Simulation summary

Q: What does r2SCAN+rVV10 give for the Y_Sr defect in SrV2O5 [P2_1/m] (1 in 4) (remark: doubtful)?
A: The total spin magnetic moment of the cell is 0.002 Bohr magnetons and the largest on-site spin moment is 0.962 Bohr magnetons.

Q: What does r2SCAN give for a neutral Na interstitial in Na5H4F [R-3m] (30-atom cell) (remark: doubtful)?
A: The total spin magnetic moment of the cell is 0.125 Bohr magnetons and the largest on-site spin moment is 0.007 Bohr magnetons.